Calculated properties

compound, symmetry, method, magnetization M [Bohr magnetons per atom]
orthorhombic SrSnO3, Pnma, r2SCAN0, 0.00
Sc₄Mg₃Cu intermetallic, "P4/mmm, tetragonal", PBEsol, 0.00
scandium nickel silicide Sc₅Ni₄Si₆, "Immm, orthorhombic", PBEsol, 0.00
Cu₂VO₃(PO₄), "P1̄, triclinic", r2SCAN+U+rVV10, 0.00
KAlSiO₄, "P31c, trigonal", r2SCAN+rVV10, 0.00
scandium tungsten nitride ScWN₃, "R3c, rhombohedral", r2SCANh, 0.00
CaY₃Ir₈ intermetallic, "R3m, rhombohedral", r2SCAN, 0.00
protactinium germanide PaGe₃, "Pm3̄m, cubic", r2SCAN+rVV10, 0.00